DFT results

* PbS, sheet: r2SCAN calculated band gap 2.13 eV
* (010)-oriented monoclinic ordered NiGe0.5Si0.5 surface in #11, 6.8 Å thick: MACE-MPA-0 (machine-learned potential) surface energy 1.57 J/m2